Computed values

Crystal, Case, Theory, Remark, Result
amorphous SiO2 bearing 2.1 trimethylsiloxy groups and 2.1 OH groups per nm², "etch step (*O)3Si(OSi(CH3)3) + HF(g) → (*O)3SiF + Si(CH3)3(OH)(g) (HF replacing OSi(CH3)3), Si site with initial Si-O bond lengths of 1.59, 1.61, 1.65 and 1.65 Å, cleavage of the 1.59 Å bond, 1.45 nm² surface cell", transition-state theory on RPBE//r²SCAN+rVV10, r2SCAN+rVV10 missed its lab check on barriers; one patch of a glass that a learned potential made; one site of one small amorphous model, log10 of the reaction rate per free site in s⁻¹ from the gas phase at 1 Torr and 25 °C -14.8; log10 of the reaction rate per free site in s⁻¹ from the gas phase at 1 Torr and 250 °C -7.3; log10 of the reaction rate per free site in s⁻¹ from the gas phase at 1 Torr and 600 °C -3.3
clean Si(001)-2×1 with +1.5% in-plane biaxial strain, "reaction PH3(g) → PH2* + H* (dissociative adsorption) at the two atoms of one dimer (bare Si and bare Si), A = 2.44 nm² per surface cell", transition-state theory on RPBE//r²SCAN+rVV10, r2SCAN+rVV10 missed its lab check on barriers, log10 of the reaction rate per free site in s⁻¹ from the gas at 1 Torr and 800 °C 2.7; log10 of the reaction rate per free site in s⁻¹ from the gas at 1 Torr and 1000 °C 2.7; common logarithm of the rate constant in s⁻¹ for the adsorbed reactant to cross the barrier at 400 °C 8.5; common logarithm of the rate constant in s⁻¹ for the adsorbed reactant to cross the barrier at 600 °C 9.4; common logarithm of the rate constant in s⁻¹ for the adsorbed reactant to cross the barrier at 800 °C 10.0; common logarithm of the rate constant in s⁻¹ for the adsorbed reactant to cross the barrier at 1000 °C 10.4